Calculated properties

According to rev-vdW-DF2, a 2D sheet of boron nitride in P-6m2, hexagonal (1L) has a hole mass (harmonic mean over directions) of 0.649 m_e.